According to r²SCAN+D3(BJ), S(Cl) (site 2 of 3) in TiN3Cl3 in P-1, No. 2 (1 out of 12) has a substitution energy of 2.61 eV. At the SevenNet-0 (machine-learned potential) level, the nickel vanadium oxide NiVO4 in C2/m, No. 12 (remark: without LO-TO splitting) shows a highest optical phonon frequency at Γ of 838 cm^-1. At the AM05 level, Cu2CaSiTe4 in Fmm2, No. 42 shows a calculated band gap Eg of 1.02 eV. According to PET-OMat-S (machine-learned potential), the gold indium antimonide Au6In3Sb2 in P21/c, No. 14 has a Hill shear modulus of 10.89 GPa, a Hill-averaged Young's modulus of 31.00 GPa, a polycrystalline Poisson's ratio ν (Hill average) of 0.423, a longitudinal wave velocity of the polycrystalline aggregate of 2.633 km/s, a vt (polycrystal) of 0.961 km/s and a Debye temperature ΘD from the average sound velocity of 114.8 K. According to r²SCAN+D3(BJ), Au(W) in barium tungsten oxide Ba2WO5 in Pnma, No. 62 (1 out of 4) has a substitution energy of 11.61 eV. At the LDA level, the tungsten vanadium sulfide WVS4 in P-3m1, No. 164 shows a near-Fermi-level density of states (DOS, window half-width ≈ 0.4 eV) of 0.353 states/eV per atom, a spin polarisation in the vicinity of the Fermi level of -9.37 % and a maximum site-projected spin moment of 0.530 μ_B. At the LDA level, a neutral H interstitial in BaCu2GeS4 in P3121 (24-atom cell, from the pure elements) (remark: doubtful: it includes the strain energy of another functional's geometry) shows an E_f of 0.89 eV. According to r²SCAN, Ru3CoRh2Al6 intermetallic in Cmmm, No. 65 has a unit-cell parameter a of 4.184 Å, a unit-cell parameter b of 12.55 Å and a cell parameter along the c axis of 5.921 Å. According to OFR2, a (10-11) slab of RhPt intermetallic (~9 Å slab cut parallel to {533} of the cubic parent structure, with Ag occupying the outermost Pt sites) has an E_vac − EF of 4.73 eV. According to r²SCAN, F(i)^× in cesium sodium lead fluoride CsNaPbF6 in P312, No. 149 (27-atom host supercell, chemical potentials taken from the elemental phases) has an E_f of 0.34 eV. According to HISS, D022 MoNi3(100) surface (thickness t = 7.1 Å) (remark: doubtful: it includes the strain energy of another functional's geometry) has a specific surface energy of 2.83 J/m2. According to PBEsol, the (001) surface of AmP in Fm-3m (14.0 Å film) (remark: doubtful) has a near-Fermi-level density of states (DOS, window half-width ≈ 0.2 eV) of 1.524 states/eV per atom. According to PBEsol, rocksalt hafnium carbide in Fm-3m, No. 225 has a near-Fermi-level density of states (DOS, window half-width ≈ 0.4 eV) of 0.135 states/eV per atom. At the HSE06 level, Rb substituting for Sr in Sr2ZrTiO6 in C2/m (1 in 6) shows a calculated largest energy gap near the Fermi level of 4.089 eV and a calculated ε(lowest unoccupied) − ε(highest occupied) of 0.000 eV. According to optB88-vdW, a (010) film of Ta5Sn (about 14 Å thick ({110} on the underlying cubic axes)) has an E_vac − EF of 4.61 eV. According to AM05, Pt(Pd) (site 2 of 4) in MnFePd2Ni4 intermetallic in Pm, No. 6 (x_Pt = 25%) has a near-Fermi-level density of states (DOS, window half-width ≈ 0.4 eV) of 0.866 states/eV per atom, a spin polarisation in the vicinity of the Fermi level of -20.45 %, a total spin magnetic moment of the cell of 19.17 μ_B and a maximum site-projected spin moment of 3.509 μ_B.